DFT results

clean GaAs(110) surface, surface As atom (bonded to 3 Ga, and to Ru of the adsorbate; 0.1 Å below the adsorbate-free surface's top heavy atom) beside intact adsorbed RuO4, adsorbate coverage of 0.74 per nm²
functional: r2SCAN+rVV10
remark: partly dissociated, with a bond stretched by over 18%; a bond of the surface opens
shortest As–Ga bond length: 2.48 angstrom
As-Ga bond length (max): 2.53 angstrom
distance from surface As to the bonded Ru atom of the adsorbate: 2.60 angstrom